Simulation summary

formula & case & functional & remark & result \\
\hline
near-interfacial In_i defect in an a-HfO₂/a-In₃GaZn₂O₈ stack & 6.2 Å into the amorphous In3GaZn2O8 from interface 2, bonded to 6 O at charge +3, Fermi level at the VBM of amorphous In3GaZn2O8, against tetragonal In & DFT-r2SCAN & one site in one model; includes a wider rearrangement of the stack; the defect moves or rebonds away from this site; not converged with the cell's size; not checked against measurements & defect formation energy in charge state +3 -4.61 eV \\
oxygen vacancy (V_O) close to the interface between amorphous La₂O₃ and amorphous HfO₂ & 1.3 Å deep in a-HfO₂ from interface 1, bonded to 3 Hf and 1 La, for EF at the valence band edge of a-La₂O₃ and O₂ molecules as the reservoir & DFT-r2SCAN & one site in one model; the defect moves or rebonds away from this site; a lower structure may be missing; not checked against measurements & defect formation energy in charge state +2 0.22 eV \\
CHOH adsorbed on Mo(110) precovered with 1.1 PhMe per nm² & supercell area of 1.75 nm² & rev-vdW-DF2 & this method missed its lab check on clean surfaces & formation energy referenced to gas-phase CH₄, H₂O and H₂ 1.08 eV \\
interstitial O in amorphous Ga-Zn-O with an Ga/Zn atomic ratio of 5/1 & averaged over sites, Fermi level at EC, chemical potential from ½O₂ & DD-PBE0 & a learned potential made the glass; not checked against measurements, and a related check on crystals missed & formation energy in charge state 0 1.17 eV; formation energy in charge state -2 -3.31 eV \\